formula & space group & system & theory & remark & typical distance from Cl to the nearest Cl [Å] & typical distance from Cl to the nearest Si [Å] & typical distance from Cl to the nearest Ni [Å] & typical distance from Si to the nearest Si [Å] & typical distance from Si to the nearest Ni [Å] & typical distance from Ni to the nearest Ni [Å] \\
\hline
dinickel silicide (Ni$_2$Si) & Pnma, orthorhombic & random substitution of silicon by chlorine, 6.2 defects per 100 lattice sites, i.e. 19% of the Si sublattice & PBEsol & many defects may have changed form on relaxing & 3.06 & 3.20 & 2.23 & 3.10 & 2.26 & 2.50 \\